DFT results

* Ni3VS4 (P-43m): r²SCAN reflection dip wavelength λ_dip 450 nm, reflectance at the dip 34 %